First-principles data

| Crystal | Space group | Case | Method | Remark | Result |
|---|---|---|---|---|---|
| WMo2Ni2 | I4mm | -0.8% uniaxial strain along [001] | TASK | - | density of states within about 0.2 eV of the Fermi level 0.304 states/eV per atom |
| CuNb | Pm-3m | on the lattice of CuHf | DFT (PBEsol) | - | density of states within about 0.2 eV of the Fermi level 0.727 states/eV per atom; mean Fermi velocity 3.660 10⁵ m/s |
| Al3CrSi2Zr3 | P-62m | - | PBEsol+SOC | - | density of states within about 0.2 eV of the Fermi level 0.685 states/eV per atom; largest spin moment on one atom 1.493 μB; largest orbital moment on one atom, in size 0.016 μB |
| InTi | P4/mmm | - | HSE06 hybrid DFT | - | density of states within about 0.2 eV of the Fermi level 0.601 states/eV per atom; mean Fermi velocity 4.628 10⁵ m/s |
| Ag2AlBaSe4 | I222 | - | r2SCAN-L | - | density of states within about 0.2 eV of the Fermi level 0.376 states/eV per atom |
| 1T-niobium diselenide | P-3m1 | -1.2% uniaxial strain along [11-20] | mBEEF | - | density of states within about 0.2 eV of the Fermi level 0.577 states/eV per atom; mean Fermi velocity 4.696 10⁵ m/s |
| PbPd2 | P6_3/mmc | +2% biaxial strain in the (0001) plane | DFT (PBEsol) | doubtful: the average over energy may be far from the value at the Fermi level itself, and can even change the other way | density of states within about 0.2 eV of the Fermi level 0.497 states/eV per atom |
| Fe3Pt4Al | Pmmm | - | DFT-LDA | - | density of states within about 0.2 eV of the Fermi level 0.687 states/eV per atom; spin polarisation near the Fermi level -37.70 %; largest spin moment on one atom 2.801 μB; magnetocrystalline anisotropy (positive for an easy axis) -0.602 meV/atom; magnetocrystalline anisotropy per volume (positive for an easy axis) -7.276 MJ/m³; orbital moment of the most magnetic element 0.067 μB |